Lu2Ni2In (space group #65), (100) top surface, current along [001], single crystal, fully diffuse surfaces, setting with a < b by r²SCAN + a Boltzmann size-effect model (remark: not checked against measurements; its bulk resistivity comes from a calculation that missed its lab check) -> square-wire resistivity at 295 K and 5 nm linewidth 22.0 micro-ohm cm, square-wire resistivity at 295 K and 10 nm linewidth 17.4 micro-ohm cm, square-wire resistivity at 295 K and 20 nm linewidth 14.8 micro-ohm cm
platinum cobaltate delafossite, no grain boundaries, completely diffuse surface scattering, orientation average by r²SCAN + a Boltzmann size-effect model (remark: not checked against measurements; its bulk resistivity comes from a calculation that missed its lab check) -> square-wire resistivity at 295 K and 5 nm linewidth 42400 micro-ohm cm, square-wire resistivity at 295 K and 10 nm linewidth 21900 micro-ohm cm, square-wire resistivity at 295 K and 20 nm linewidth 11600 micro-ohm cm, square-wire resistivity at 295 K and 50 nm linewidth 5510 micro-ohm cm
Lu2Ni2Al (space group #71), no grain boundaries, completely diffuse surface scattering, orientation average by RPBE + a Boltzmann size-effect model (remark: not checked against measurements; its bulk resistivity comes from a calculation that missed its lab check) -> square-wire resistivity at 295 K and 5 nm linewidth 61.6 micro-ohm cm, square-wire resistivity at 295 K and 10 nm linewidth 44.0 micro-ohm cm, square-wire resistivity at 295 K and 20 nm linewidth 35.2 micro-ohm cm, square-wire resistivity at 295 K and 50 nm linewidth 30.2 micro-ohm cm
LuCu2 (space group Imma), (001) top surface, current along [100], single crystal with fully diffuse surfaces by r²SCAN + a Boltzmann size-effect model (remark: not checked against measurements; its bulk resistivity comes from a calculation that missed its lab check) -> square-wire resistivity at 295 K and 5 nm linewidth 22.8 micro-ohm cm, square-wire resistivity at 295 K and 10 nm linewidth 17.7 micro-ohm cm, square-wire resistivity at 295 K and 20 nm linewidth 15.2 micro-ohm cm
LiIr3 (space group #44), monocrystalline with (100) top facet, current flow along [001], zero surface specularity by r²SCAN + a Boltzmann size-effect model (remark: not checked against measurements; its bulk resistivity comes from a calculation that missed its lab check) -> square-wire resistivity at 295 K and 5 nm linewidth 33.1 micro-ohm cm, square-wire resistivity at 295 K and 10 nm linewidth 24.8 micro-ohm cm, square-wire resistivity at 295 K and 20 nm linewidth 20.8 micro-ohm cm
LuAlSi (space group #63), monocrystalline with (110) top facet, current flow along [1-10], zero surface specularity by r²SCAN + a Boltzmann size-effect model (remark: not checked against measurements; its bulk resistivity comes from a calculation that missed its lab check) -> square-wire resistivity at 295 K and 5 nm linewidth 85.4 micro-ohm cm, square-wire resistivity at 295 K and 10 nm linewidth 54.1 micro-ohm cm, square-wire resistivity at 295 K and 20 nm linewidth 38.4 micro-ohm cm
CaAu2 (space group #74), monocrystalline with (110) top facet, current flow along [1-11], zero surface specularity by r²SCAN + a Boltzmann size-effect model (remark: not checked against measurements; its bulk resistivity comes from a calculation that missed its lab check) -> square-wire resistivity at 295 K and 5 nm linewidth 51.4 micro-ohm cm, square-wire resistivity at 295 K and 10 nm linewidth 32.3 micro-ohm cm, square-wire resistivity at 295 K and 20 nm linewidth 22.7 micro-ohm cm
ScPtGa (space group #62), monocrystalline with (110) top facet, current flow along [001], zero surface specularity by r²SCAN + a Boltzmann size-effect model (remark: not checked against measurements; its bulk resistivity comes from a calculation that missed its lab check) -> square-wire resistivity at 295 K and 5 nm linewidth 83.1 micro-ohm cm, square-wire resistivity at 295 K and 10 nm linewidth 62.4 micro-ohm cm, square-wire resistivity at 295 K and 20 nm linewidth 51.8 micro-ohm cm
Pd3Be (space group #63), monocrystalline with (100) top facet, current flow along [001], zero surface specularity by r²SCAN + a Boltzmann size-effect model (remark: not checked against measurements; its bulk resistivity comes from a calculation that missed its lab check) -> square-wire resistivity at 295 K and 5 nm linewidth 37.5 micro-ohm cm, square-wire resistivity at 295 K and 10 nm linewidth 23.0 micro-ohm cm, square-wire resistivity at 295 K and 20 nm linewidth 15.4 micro-ohm cm